Simulation summary

Task: estimate the GGA-PBEsol result for W₂TaB₂ in P4/mbm.
Answer: bulk modulus 323 GPa

Q: What does PET-OMAD-S (machine-learned potential) give for Mg₂CrSO₈ in Amm2?
A: The bulk modulus is 65 GPa.